The (C_Si + V_O) complex in quartz (silica) (space group #154) (lowest-energy configuration for each charge state) was studied in DFT (r2SCAN) (remark: depends on the cell's size; one charge would lose its carrier to a band; not checked against measurements), where its d(E_T − E_V)/dp, -1/-2 level equals 89 meV/GPa and its pressure coefficient of the depth of the (-1/-2) charge transition level below the conduction band edge equals 4 meV/GPa.